{"formula": "monoclinic Na2MoCl2F4", "sg": "C2/m", "xc": "r2SCAN meta-GGA", "enthalpy of formation [eV per atom]": -2.48}